Computed values

BrNO (#62) was studied in an optimally tuned hybrid (PBE-based), where its tuned short-range Fock exchange fraction α equals 39.0 % and its ⟨r²⟩ − ⟨r⟩² of the Wannier function used for tuning equals 2.91 Å².